DFT results

mBEEF predicts that a neutral Zr-on-Li antisite (Zr_{Li}) (site 2 of 2) in Rb2Li2ZrTe4 [C2, monoclinic] (periodic cell with 36 atoms) has a cell spin magnetic moment of 1 Bohr magnetons and a largest on-site spin moment of 0.231 Bohr magnetons. DFT-HSE06 gives a Si atom occupying an As lattice site (Si_{As}) (6-fold site) in a sheet of arsenic(III) selenide (As2Se3) (Si doping level: 6.25%) (remark: doubtful) a cell spin magnetic moment of 1 Bohr magnetons.